{"compound": "BaNb3O6", "space_group": "Immm", "method": "a learned potential, which relaxed it where DFT didn't", "average atomic volume at the MLIP-relaxed geometry [A^3/atom]": 12.93, "E_form (relaxed and evaluated with an ML potential) [eV/atom]": -2.761, "energy above the hull after geometry optimization with a machine-learning force field alone [meV/atom]": 134}